Computed values

When CaInSI (R3m) is calculated with r2SCAN+rVV10, the calculated band gap is 2.02 eV.